Calculated properties

formula  space group  functional  remark  enthalpy of mixing ΔH_mix from the P-42m end members CdIn2Se4 and CdSc2Se4 [meV per atom]
CdScInSe4  P222  WC  doubtful: it includes the strain energy of another functional's geometry  14.28